First-principles data

Crystal; Symmetry; Case; Functional; Result
triclinic lead bismuth oxide PbBi6O12; P-1; -; DFT-r2SCAN; "r2SCAN-BTE κ_l ∥ a at 300 K 1.02 W/mK; lattice contribution to the thermal conductivity along b at 300 K (Boltzmann transport, r2SCAN meta-GGA) 1.14 W/mK; c-axis lattice thermal conductivity at 300 K from the Boltzmann transport equation with r2SCAN 0.96 W/mK; phonon MFP at 50% of cumulative κ_L at 300 K from the Boltzmann transport equation with r2SCAN 11.9 nm; Tr(κ_L)/3 of the isotopically pure material at 300 K (BTE, r2SCAN functional) 1.05 W/mK; four-phonon scattering fraction for heat-carrying modes at 300 K from the Boltzmann transport equation with r2SCAN 10.7 %"
NiO2; Fd-3m; (100) surface, no spin; r2SCAN+U; surface energy 1.6 J m-2